At the r²SCAN with spin–orbit coupling level, electrons in orthorhombic As2Cs2Sn in Ibam shows a thermoelectric power (TEP) at 900 K with doping of 1e+18 per cubic centimetre of -756 μV K⁻¹, a thermoelectric power (TEP) at 900 K with doping of 1e+19 per cubic centimetre of -566 μV K⁻¹, a thermoelectric power (TEP) at 900 K with doping of 1e+20 per cubic centimetre of -367 μV K⁻¹ and a thermoelectric power (TEP) at 900 K with doping of 1e+21 per cubic centimetre of -166 μV K⁻¹.